Computed values

- AlZnNb4C2 (P-6m2): hybrid DFT (HSE06) density of states within about 0.2 eV of the Fermi energy 0.365 states/eV per atom
- ScLiTe2 (R-3m): hybrid DFT (HSE06) (remark: doubtful: it includes the strain energy of another functional's geometry) enthalpy of formation -1.39 eV atom⁻¹
- Au2Nb3Ta (Amm2): r2SCAN+D3(BJ)-ATM+SOC enthalpy of formation -0.17 eV atom⁻¹
- C15 TaV2 (Fd-3m), +1.6% biaxial strain in the (111) plane, other dimensions held: HISS (remark: without LO-TO splitting) highest phonon wavenumber at q = 0 (without LO–TO splitting) 269 cm-1
- CsCl-type LiPd (Pm-3m), +3% biaxial strain in the (111) plane, other dimensions held: hybrid DFT (HSE06) (remark: without LO-TO splitting) highest phonon wavenumber at q = 0 (without LO–TO splitting) 354 cm-1
- NiVF6 (R-3), on the lattice of NiWF6: DFT (r2SCAN) maximum local spin moment 1.755 Bohr magnetons
- WLuN3 (P21/m): DFT (r2SCAN) volume per atom 14.7 Å³/atom
- S (Cmme), pressurized to 0.5 GPa: r2SCAN+D3(BJ) frequency of the lowest Γ-point optical mode (negative values denote imaginary frequencies) 72.68 cm-1
- Cu2Al2Se3S (C2): DFT-PBEsol conduction-band effective mass 0.14 m_0
- ZrPd2O6 (P-31m), +0.5% uniaxial strain along [1-100]: DFT-PBEsol volume per atom 11.2 Å³/atom
- GaTi3 (I4/mmm): HISS density of states within about 0.2 eV of the Fermi energy 0.491 states/eV per atom, average electron speed at the Fermi level 4.494 10⁵ m/s
- TcCsRb2O4 (I-4): revPBE0 calculated Eg^dir 3.292 eV
- Na3TaSe4 (I-42m): HISS calculated band gap 3.50 eV
- TlIn3H4S4 (P1): HSE06+D3(BJ) enthalpy of formation -0.37 eV atom⁻¹
- CoFeCrSi (F-43m): PET-OMat-S (machine-learned potential) (remark: without LO-TO splitting) highest phonon wavenumber at q = 0 (without LO–TO splitting) 322 cm-1
- TlNbOBr4 (C2), at 4 GPa: r2SCAN+rVV10 frequency of the lowest Γ-point optical mode (negative values denote imaginary frequencies) 38.55 cm-1
- InScYMg (F-43m): rev-vdW-DF2 density of states within about 0.2 eV of the Fermi energy 0.805 states/eV per atom, average electron speed at the Fermi level 2.588 10⁵ m/s
- SnCu2S3 (Imm2), +1% (001) biaxial strain: hybrid DFT (HSE06) (remark: doubtful) calculated Eg^dir 0.576 eV
- Cd4HgS2Se3 (R3m): DFT (r2SCAN) (remark: without LO-TO splitting) highest phonon wavenumber at q = 0 (without LO–TO splitting) 282 cm-1
- AlZnY2 (P4/mmm): DFT (LDA) density of states within about 0.2 eV of the Fermi energy 0.628 states/eV per atom, average electron speed at the Fermi level 3.439 10⁵ m/s
- Pd4Au (Fmmm): DFT-PBEsol volume per atom 15.0 Å³/atom
- Au2IrIn3 (P4/mmm): vdW-DF-cx density of states within about 0.2 eV of the Fermi energy 0.387 states/eV per atom
- C2N2 (Pbca), pressurized to 3 GPa: rVV10 volume per atom 13.2 Å³/atom
- PbGe3Si (Imm2), [010] axis strained uniaxially by -1.5%: DFT (r2SCAN) volume per atom 25.3 Å³/atom